Calculated properties

Within DFT (LDA), Hf0.5Zr0.5O2:Be (Pca2₁, 3.12% cation-site substitution, 1.56% of O sites vacant for charge balance) (stress-free, one quasi-random Zr16Hf15BeO63 cell, single domain, axis 1 the long one and 3 along the polarization as counted from fluorite) (remark: not checked against measurements) is found to have a 33 component of the piezoelectric stress tensor e of -1.52 C m⁻², a 31 component of the piezoelectric stress tensor e of -1.03 C m⁻², a 32 component of the piezoelectric stress tensor e of -1.49 C m⁻², a 15 component of the piezoelectric stress tensor e of -0.13 C m⁻² and a 24 component of the piezoelectric stress tensor e of 0.74 C m⁻².

Within r²SCAN+rVV10, wurtzite GaN co-doped with Zn on 8.33% of cation sites and O on 8.33% of anion sites (stress-free, one quasi-random Ga44Zn4N44O4 cell, single domain) (remark: not checked against measurements) is found to have a 33 component of the piezoelectric stress tensor e of 0.82 C m⁻², a 31 component of the piezoelectric stress tensor e of -0.44 C m⁻², a 15 component of the piezoelectric stress tensor e of -0.32 C m⁻² and an e31,f piezoelectric coefficient of a substrate-clamped film of -0.66 C m⁻².

wurtzite AlN with Ca on 16.7% of the cation sites and Hf on 16.7% of the cation sites ((0001) film at -1% biaxial strain, one quasi-random Al32Ca8Hf8N48 cell, single domain) was studied in DFT-PBEsol (remark: not checked against measurements), where its 33 component of the piezoelectric stress tensor e equals 1.61 C m⁻², its 31 component of the piezoelectric stress tensor e equals -0.79 C m⁻², its 15 component of the piezoelectric stress tensor e equals -0.41 C m⁻² and its e31,f piezoelectric coefficient of a substrate-clamped film equals -1.63 C m⁻².

polar orthorhombic ZrO2 (space group Pca2_1) with 6.25% of the cations replaced by Ga and 6.25% by Nb (stress-free, one quasi-random Zr28Ga2Nb2O64 cell, single domain, axis 1 the long one and 3 along the polarization as counted from fluorite) was studied in r²SCAN+rVV10 (remark: not checked against measurements), where its 33 component of the piezoelectric stress tensor e equals -1.87 C m⁻², its 31 component of the piezoelectric stress tensor e equals -2.50 C m⁻², its 32 component of the piezoelectric stress tensor e equals -2.28 C m⁻², its 15 component of the piezoelectric stress tensor e equals -0.36 C m⁻² and its 24 component of the piezoelectric stress tensor e equals 0.89 C m⁻².

Ta-substituted orthorhombic Pca2_1 HfO2 (Ta on 12.5% of cation sites) compensated by vacancies on 3.12% of cation sites (stress-free, one quasi-random Hf27Ta4O64 cell, single domain, axis 1 the long one and 3 along the polarization as counted from fluorite) was studied in DFT-PBEsol (remark: not checked against measurements), where its 33 component of the piezoelectric stress tensor e equals -1.53 C m⁻², its 31 component of the piezoelectric stress tensor e equals -1.93 C m⁻², its 32 component of the piezoelectric stress tensor e equals -1.84 C m⁻², its 15 component of the piezoelectric stress tensor e equals -0.19 C m⁻² and its 24 component of the piezoelectric stress tensor e equals 0.52 C m⁻².

wurtzite AlN with Mg on 16.7% of the cation sites and Zr on 16.7% of the cation sites ((0001) film at 0% biaxial strain, one quasi-random Al32Mg8Zr8N48 cell, single domain) was studied in DFT (LDA) (remark: not checked against measurements), where its 33 component of the piezoelectric stress tensor e equals 2.62 C m⁻², its 31 component of the piezoelectric stress tensor e equals -0.76 C m⁻², its 15 component of the piezoelectric stress tensor e equals -0.34 C m⁻² and its e31,f piezoelectric coefficient of a substrate-clamped film equals -2.31 C m⁻².

Within DFT (LDA), wurtzite AlN with 4.17% Li and 4.17% P on the cation sublattice (stress-free, one quasi-random Al44Li2P2N48 cell, single domain) (remark: not checked against measurements) is found to have a 33 component of the piezoelectric stress tensor e of 1.67 C m⁻², a 31 component of the piezoelectric stress tensor e of -0.67 C m⁻², a 15 component of the piezoelectric stress tensor e of -0.35 C m⁻² and an e31,f piezoelectric coefficient of a substrate-clamped film of -1.19 C m⁻².

Within DFT (LDA), La-doped wurtzite Al0.83Sc0.17N with La on 16.7% of cation sites (stress-free, one quasi-random Al32Sc8La8N48 cell, single domain) (remark: not checked against measurements) is found to have a 33 component of the piezoelectric stress tensor e of 2.35 C m⁻², a 31 component of the piezoelectric stress tensor e of -0.61 C m⁻², a 15 component of the piezoelectric stress tensor e of -0.62 C m⁻² and an e31,f piezoelectric coefficient of a substrate-clamped film of -1.89 C m⁻².

Y-doped wurtzite Al0.75Sc0.25N with Y on 16.7% of cation sites ((0001) film at -1% biaxial strain, one quasi-random Al28Sc12Y8N48 cell, single domain) was studied in r²SCAN+rVV10 (remark: not checked against measurements), where its 33 component of the piezoelectric stress tensor e equals 2.27 C m⁻², its 31 component of the piezoelectric stress tensor e equals -0.78 C m⁻², its 15 component of the piezoelectric stress tensor e equals -0.39 C m⁻² and its e31,f piezoelectric coefficient of a substrate-clamped film equals -2.20 C m⁻².

HfO2:Gd (Pca2₁, 6.25% cation-site substitution, 1.56% of O sites vacant for charge balance) ((111) film at -2% biaxial strain, one quasi-random Hf30Gd2O63 cell, single domain, axis 1 the long one and 3 along the polarization as counted from fluorite) was studied in DFT-r2SCAN (remark: not checked against measurements), where its 33 component of the piezoelectric stress tensor e equals -1.49 C m⁻², its 31 component of the piezoelectric stress tensor e equals -1.17 C m⁻², its 32 component of the piezoelectric stress tensor e equals -1.45 C m⁻², its 15 component of the piezoelectric stress tensor e equals -0.16 C m⁻² and its 24 component of the piezoelectric stress tensor e equals 0.69 C m⁻².

Within DFT (LDA), wurtzite AlN with 16.7% Ca and 16.7% Sn on the cation sublattice (stress-free, one quasi-random Al32Ca8Sn8N48 cell, single domain) (remark: not checked against measurements) is found to have a 33 component of the piezoelectric stress tensor e of 1.52 C m⁻², a 31 component of the piezoelectric stress tensor e of -0.69 C m⁻², a 15 component of the piezoelectric stress tensor e of -0.42 C m⁻² and an e31,f piezoelectric coefficient of a substrate-clamped film of -1.32 C m⁻².

Within r²SCAN+rVV10, In-doped wurtzite GaN with In on 33.3% of cation sites (stress-free, one quasi-random Ga32In16N48 cell, single domain) (remark: not checked against measurements) is found to have a 33 component of the piezoelectric stress tensor e of 0.98 C m⁻², a 31 component of the piezoelectric stress tensor e of -0.51 C m⁻², a 15 component of the piezoelectric stress tensor e of -0.37 C m⁻² and an e31,f piezoelectric coefficient of a substrate-clamped film of -0.81 C m⁻².

polar orthorhombic HfO2 with Ce substituting for 9.38% of the cations (stress-free, one quasi-random Hf29Ce3O64 cell, single domain, axis 1 the long one and 3 along the polarization as counted from fluorite) was studied in DFT-HSE06 (remark: not checked against measurements), where its 33 component of the piezoelectric stress tensor e equals -1.41 C m⁻², its 31 component of the piezoelectric stress tensor e equals -1.85 C m⁻², its 32 component of the piezoelectric stress tensor e equals -1.39 C m⁻², its 15 component of the piezoelectric stress tensor e equals -0.29 C m⁻² and its 24 component of the piezoelectric stress tensor e equals 0.55 C m⁻².

Within DFT-PBEsol, wurtzite AlN with Mg on 8.33% of the cation sites and Zr on 8.33% of the cation sites ((0001) film at -3% biaxial strain, one quasi-random Al40Mg4Zr4N48 cell, single domain) (remark: not checked against measurements) is found to have a 33 component of the piezoelectric stress tensor e of 1.36 C m⁻², a 31 component of the piezoelectric stress tensor e of -0.84 C m⁻², a 15 component of the piezoelectric stress tensor e of -0.59 C m⁻² and an e31,f piezoelectric coefficient of a substrate-clamped film of -1.30 C m⁻².

Lu-doped wurtzite GaN with Lu on 41.7% of cation sites (stress-free, one quasi-random Ga28Lu20N48 cell, single domain) was studied in DFT-r2SCAN (remark: not checked against measurements), where its 33 component of the piezoelectric stress tensor e equals 1.77 C m⁻², its 31 component of the piezoelectric stress tensor e equals -0.55 C m⁻², its 15 component of the piezoelectric stress tensor e equals -0.25 C m⁻² and its e31,f piezoelectric coefficient of a substrate-clamped film equals -1.62 C m⁻².

wurtzite GaN with 6.25% Mg and 2.08% Mo on the cation sublattice (stress-free, one quasi-random Ga44Mg3MoN48 cell, single domain) was studied in DFT-HSE06 (remark: not checked against measurements), where its 33 component of the piezoelectric stress tensor e equals 0.79 C m⁻², its 31 component of the piezoelectric stress tensor e equals -0.43 C m⁻², its 15 component of the piezoelectric stress tensor e equals -0.27 C m⁻² and its e31,f piezoelectric coefficient of a substrate-clamped film equals -0.63 C m⁻².

Within r²SCAN+rVV10, wurtzite AlN with Mg on 8.33% of the cation sites and Si on 8.33% of the cation sites ((0001) film at +1% biaxial strain, one quasi-random Al40Mg4Si4N48 cell, single domain) (remark: not checked against measurements) is found to have a 33 component of the piezoelectric stress tensor e of 1.69 C m⁻², a 31 component of the piezoelectric stress tensor e of -0.53 C m⁻², a 15 component of the piezoelectric stress tensor e of -0.25 C m⁻² and an e31,f piezoelectric coefficient of a substrate-clamped film of -1.06 C m⁻².

Within DFT-HSE06, wurtzite GaN with 33.3% Ca and 16.7% Ta on the cation sublattice (stress-free, one quasi-random Ga24Ca16Ta8N48 cell, single domain) (remark: not checked against measurements; functionals disagree widely) is found to have a 33 component of the piezoelectric stress tensor e of -0.15 C m⁻².

wurtzite Al0.75Sc0.25N with Ga on 8.33% of the cation sites (stress-free, one quasi-random Al32Sc12Ga4N48 cell, single domain) was studied in DFT-PBEsol (remark: not checked against measurements), where its 33 component of the piezoelectric stress tensor e equals 2.21 C m⁻², its 31 component of the piezoelectric stress tensor e equals -0.71 C m⁻², its 15 component of the piezoelectric stress tensor e equals -0.29 C m⁻² and its e31,f piezoelectric coefficient of a substrate-clamped film equals -1.91 C m⁻².

Hf0.5Zr0.5O2:Y (Pca2₁, 12.5% cation-site substitution, 3.12% of O sites vacant for charge balance) (stress-free, one quasi-random Hf14Zr14Y4O62 cell, single domain, axis 1 the long one and 3 along the polarization as counted from fluorite) was studied in DFT-PBEsol (remark: not checked against measurements; functionals disagree widely), where its 33 component of the piezoelectric stress tensor e equals -0.59 C m⁻².

wurtzite Zn0.67Mg0.33O doped with In (8.33% of cation sites), charge-compensated by cation vacancies (4.17% of cation sites) (stress-free, one quasi-random Zn26Mg16In4O48 cell, single domain) was studied in DFT-PBEsol (remark: not checked against measurements), where its 33 component of the piezoelectric stress tensor e equals 2.32 C m⁻², its 31 component of the piezoelectric stress tensor e equals -0.48 C m⁻², its 15 component of the piezoelectric stress tensor e equals -0.36 C m⁻² and its e31,f piezoelectric coefficient of a substrate-clamped film equals -2.52 C m⁻².

Within DFT-PBEsol, Pca2₁ Hf0.75Zr0.25O2 with an uncompensated oxygen-vacancy concentration of 1.56% of the O sublattice (stress-free, one quasi-random Hf24Zr8O63 cell, single domain, axis 1 the long one and 3 along the polarization as counted from fluorite) (remark: not checked against measurements) is found to have a 33 component of the piezoelectric stress tensor e of -1.54 C m⁻², a 31 component of the piezoelectric stress tensor e of -1.46 C m⁻², a 32 component of the piezoelectric stress tensor e of -1.47 C m⁻², a 15 component of the piezoelectric stress tensor e of -0.22 C m⁻² and a 24 component of the piezoelectric stress tensor e of 0.71 C m⁻².

wurtzite AlN with Sc on 41.7% of the cation sites, with the dopants filling whole columns along c (stress-free, Al28Sc20N48 cell, single domain) was studied in DFT (LDA), where its 33 component of the piezoelectric stress tensor e equals 3.47 C m⁻², its 31 component of the piezoelectric stress tensor e equals -0.90 C m⁻², its 15 component of the piezoelectric stress tensor e equals -0.22 C m⁻² and its e31,f piezoelectric coefficient of a substrate-clamped film equals -4.22 C m⁻².

Within DFT-PBEsol, polar orthorhombic (Pca21) ZrO2 ((001) film at +2% biaxial strain, single domain, axis 1 the long one and 3 along the polarization as counted from fluorite) (remark: not checked against measurements) is found to have a 33 component of the piezoelectric stress tensor e of -2.19 C m⁻², a 31 component of the piezoelectric stress tensor e of -2.85 C m⁻², a 32 component of the piezoelectric stress tensor e of -2.11 C m⁻², a 15 component of the piezoelectric stress tensor e of -0.56 C m⁻² and a 24 component of the piezoelectric stress tensor e of 0.62 C m⁻².

polar orthorhombic HfO2 with Si substituting for 6.25% of the cations ((111) film at 0% biaxial strain, one quasi-random Hf30Si2O64 cell, single domain, axis 1 the long one and 3 along the polarization as counted from fluorite) was studied in r²SCAN+rVV10 (remark: not checked against measurements), where its 33 component of the piezoelectric stress tensor e equals -2.02 C m⁻², its 31 component of the piezoelectric stress tensor e equals -2.56 C m⁻², its 32 component of the piezoelectric stress tensor e equals -1.62 C m⁻², its 15 component of the piezoelectric stress tensor e equals -0.62 C m⁻² and its 24 component of the piezoelectric stress tensor e equals 0.70 C m⁻².

Within r²SCAN+rVV10, wurtzite-type GaN ((0001) film at +3% biaxial strain, single domain) (remark: not checked against measurements) is found to have a 33 component of the piezoelectric stress tensor e of 1.14 C m⁻², a 31 component of the piezoelectric stress tensor e of -0.16 C m⁻², a 15 component of the piezoelectric stress tensor e of -0.15 C m⁻² and an e31,f piezoelectric coefficient of a substrate-clamped film of -0.44 C m⁻².

Within r²SCAN+rVV10, polar orthorhombic HfO2 (space group Pca2_1) with 6.25% of the cations replaced by La and 6.25% by Ta (stress-free, one quasi-random Hf28La2Ta2O64 cell, single domain, axis 1 the long one and 3 along the polarization as counted from fluorite) (remark: not checked against measurements) is found to have a 33 component of the piezoelectric stress tensor e of -1.59 C m⁻², a 31 component of the piezoelectric stress tensor e of -1.82 C m⁻², a 32 component of the piezoelectric stress tensor e of -1.46 C m⁻², a 15 component of the piezoelectric stress tensor e of -0.26 C m⁻² and a 24 component of the piezoelectric stress tensor e of 0.67 C m⁻².

Hf0.5Zr0.5O2:Sc (Pca2₁, 6.25% cation-site substitution, 1.56% of O sites vacant for charge balance) ((111) film at +1% biaxial strain, one quasi-random Hf15Zr15Sc2O63 cell, single domain, axis 1 the long one and 3 along the polarization as counted from fluorite) was studied in r²SCAN+rVV10 (remark: not checked against measurements), where its 33 component of the piezoelectric stress tensor e equals -1.16 C m⁻², its 31 component of the piezoelectric stress tensor e equals -1.63 C m⁻², its 32 component of the piezoelectric stress tensor e equals -1.55 C m⁻², its 15 component of the piezoelectric stress tensor e equals -0.24 C m⁻² and its 24 component of the piezoelectric stress tensor e equals 0.68 C m⁻².

wurtzite GaN with 16.7% Zn and 8.33% Ta on the cation sublattice (stress-free, one quasi-random Ga36Zn8Ta4N48 cell, single domain) was studied in DFT (LDA) (remark: not checked against measurements), where its 33 component of the piezoelectric stress tensor e equals 0.95 C m⁻², its 31 component of the piezoelectric stress tensor e equals -0.40 C m⁻², its 15 component of the piezoelectric stress tensor e equals -0.26 C m⁻² and its e31,f piezoelectric coefficient of a substrate-clamped film equals -0.70 C m⁻².

Within DFT-r2SCAN, Sb-doped wurtzite AlN with Sb on 25% of cation sites (stress-free, one quasi-random Al36Sb12N48 cell, single domain) (remark: not checked against measurements) is found to have a 33 component of the piezoelectric stress tensor e of 0.13 C m⁻², a 31 component of the piezoelectric stress tensor e of 0.30 C m⁻², a 15 component of the piezoelectric stress tensor e of -0.16 C m⁻² and an e31,f piezoelectric coefficient of a substrate-clamped film of 0.25 C m⁻².

wurtzite Al0.67Sc0.33N with Zn on 4.17% of the cation sites and Hf on 4.17% of the cation sites (stress-free, one quasi-random Al28Sc16Hf2Zn2N48 cell, single domain) was studied in DFT (LDA) (remark: not checked against measurements), where its 33 component of the piezoelectric stress tensor e equals 3.16 C m⁻², its 31 component of the piezoelectric stress tensor e equals -0.83 C m⁻², its 15 component of the piezoelectric stress tensor e equals -0.25 C m⁻² and its e31,f piezoelectric coefficient of a substrate-clamped film equals -3.63 C m⁻².

Within DFT-HSE06, wurtzite AlN with 33.3% Zn and 16.7% V on the cation sublattice (stress-free, one quasi-random Al24Zn16V8N48 cell, single domain) (remark: not checked against measurements) is found to have a 33 component of the piezoelectric stress tensor e of 1.27 C m⁻², a 31 component of the piezoelectric stress tensor e of -0.38 C m⁻², a 15 component of the piezoelectric stress tensor e of -0.09 C m⁻² and an e31,f piezoelectric coefficient of a substrate-clamped film of -0.88 C m⁻².